Calculated properties

According to PBEsol, with HSE06's band energies, hexagonal KNbS₂ [P6₃/mmc, No. 194] (carriers: electrons) has an electron mobility from full matrix elements, along the best axis of 110 cm²/(V s), an electron mobility in the basal plane, where the crystal is tetragonal, trigonal or hexagonal of 110 cm²/(V s), an electron mobility along c, where the crystal is tetragonal, trigonal or hexagonal of 12 cm²/(V s), a weighted electron mobility of 210 cm²/(V s), a momentum relaxation time of electrons of 22 fs and a size of the Seebeck coefficient with 10¹⁸ electrons per cm³, by that model of 540 μV/K.
According to PBEsol, with HSE06's band energies, monoclinic CsKCdPb [P2₁/m, No. 11] (carriers: electrons) has an electron mobility from full matrix elements, along the best axis of 110 cm²/(V s), a weighted electron mobility, the mobility times the density-of-states mass to the power 3/2 of 60 cm²/(V s), a momentum relaxation time of electrons of 26 fs, a size of the Seebeck coefficient with 10¹⁸ electrons per cm³, by that model of 470 μV/K and an electrons' density-of-states mass on HSE06's bands of 0.93 mₑ.
At the PBEsol, with HSE06's band energies level, chalcopyrite CuGaS₂ (carriers: electrons) shows an electron mobility from full matrix elements, along the best axis of 900 cm²/(V s), an electron mobility in the basal plane, where the crystal is tetragonal, trigonal or hexagonal of 900 cm²/(V s), an electron mobility along c of 840 cm²/(V s), a weighted electron mobility, the mobility times the density-of-states mass to the power 3/2 of 78 cm²/(V s), a momentum relaxation time of electrons of 100 fs and a size of the Seebeck coefficient with 10¹⁸ electrons per cm³, by that model of 240 μV/K.
According to PBEsol, with HSE06's band energies, cubic CsRbAu₂ [Fm-3m, No. 225] (carriers: electrons) has an electron mobility from full matrix elements, along the best axis of 120 cm²/(V s), a weighted electron mobility, the mobility times the density-of-states mass to the power 3/2 of 56 cm²/(V s), a momentum relaxation time of electrons of 17 fs, a size of the Seebeck coefficient with 10¹⁸ electrons per cm³, by that model of 430 μV/K, an acoustic phonons' share of the electrons' resistance of 0.0 % and an electrons' density-of-states mass on HSE06's bands of 0.62 mₑ.
At the PBEsol, with HSE06's band energies level, hexagonal KInO₂ [P6₃/mmc, No. 194] (carriers: electrons) shows an electron mobility from full matrix elements, along the best axis of 180 cm²/(V s), an electron mobility in the basal plane, where the crystal is tetragonal, trigonal or hexagonal of 180 cm²/(V s), an electron mobility along c, where the crystal is tetragonal, trigonal or hexagonal of 120 cm²/(V s), a weighted electron mobility, the mobility times the density-of-states mass to the power 3/2 of 30 cm²/(V s), a momentum relaxation time of electrons of 30 fs and an acoustic phonons' share of the electrons' resistance of 0.0 %.
According to PBEsol, with HSE06's band energies, hexagonal NaLiO₂ [P6₃/mmc, No. 194] (carriers: electrons) has an electron mobility from full matrix elements, along the best axis of 66 cm²/(V s), an electron mobility in the basal plane, where the crystal is tetragonal, trigonal or hexagonal of 37 cm²/(V s), an electron mobility along c, where the crystal is tetragonal, trigonal or hexagonal of 66 cm²/(V s), a weighted electron mobility, the mobility times the density-of-states mass to the power 3/2 of 24 cm²/(V s), a momentum relaxation time of electrons of 16 fs and an acoustic phonons' share of the electrons' resistance of 0.0 %.
According to PBEsol, with HSE06's band energies, KLiSe [P4/nmm] (carriers: electrons) has an electron mobility from full matrix elements, along the best axis of 81 cm²/(V s), an electron mobility in the basal plane, where the crystal is tetragonal, trigonal or hexagonal of 81 cm²/(V s), an electron mobility along c, where the crystal is tetragonal, trigonal or hexagonal of 80 cm²/(V s), a weighted electron mobility, the mobility times the density-of-states mass to the power 3/2 of 12 cm²/(V s), a momentum relaxation time of electrons of 14 fs and an acoustic phonons' share of the electrons' resistance, to the nearest 5% of 0.0 %.
According to PBEsol, with HSE06's band energies, β-GaSe [P6₃/mmc, No. 194] (carriers: electrons) has an electron mobility from full matrix elements, along the best axis of 490 cm²/(V s), an electron mobility in the basal plane of 490 cm²/(V s), an electron mobility along c, where the crystal is tetragonal, trigonal or hexagonal of 420 cm²/(V s), a weighted electron mobility, the mobility times the density-of-states mass to the power 3/2 of 62 cm²/(V s), a momentum relaxation time of electrons of 71 fs and a size of the Seebeck coefficient with 10¹⁸ electrons per cm³, by that model of 280 μV/K.